Computed values

[RPBE on r²SCAN geometries] RuTi [Pm-3m], dissolved Os, rich limits set by the pure elements or spontaneous vacancies, ignoring other compounds (remark: the same calculation in r2SCAN missed its lab check; may not be converged with the cell's size; this route is in doubt): equilibrium activation energy of diffusion by Ti vacancies, from its most stable site (Ru-rich) = 5.65 eV, equilibrium activation energy of diffusion by Ti vacancies, from its most stable site (Ti-rich) = 10.09 eV
[DFT-r2SCAN] titanium(III) nitride [Fm-3m, No. 225], calcium impurity atoms dissolved, rich limits set by the pure elements or spontaneous vacancies, ignoring other compounds (remark: this method missed its lab check): equilibrium activation energy of diffusion by Ti vacancies, from its most stable site (Ti-rich) = 5.89 eV, equilibrium activation energy of diffusion by Ti vacancies, from its most stable site (N-rich) = 3.68 eV